At the transition-state theory on r²SCAN+rVV10 level, the reaction O-H* + SiH2I2 → O-SiH2I* + HI (first ligand exchange) on amorphous SiO2 with 4.1 OH per nm² (1.45 nm² cell) (remark: this method missed its lab check on barriers; one patch of a glass that a learned potential made) shows a log10 of the gas-surface reaction rate in s⁻¹ per free site at a reactant gas pressure of 1 Torr and 100 °C of -3.3, a log10 of the gas-surface reaction rate in s⁻¹ per free site at a reactant gas pressure of 1 Torr and 200 °C of -2.7, a log10 of the gas-surface reaction rate in s⁻¹ per free site at a reactant gas pressure of 1 Torr and 300 °C of -2.3, a log10 of the gas-surface reaction rate in s⁻¹ per free site at a reactant gas pressure of 1 Torr and 400 °C of -1.9, a log10(k/s⁻¹) from the adsorbed state at 100 °C of 0.2 and a log10(k/s⁻¹) from the adsorbed state at 200 °C of 2.6.
According to r²SCAN+rVV10, monoclinic (P21/c) HfO2 with N on 1.56% of the anion sites and F on 1.56% of the anion sites (stress-free, Hf32O62NF cell) has a direction-averaged clamped-strain static permittivity of 17.2, a minimum principal static dielectric constant (clamped, constant strain) of 14.3, an intermediate principal static dielectric constant (strain-clamped) of 17.9 and a highest principal static k value at fixed strain of 19.3.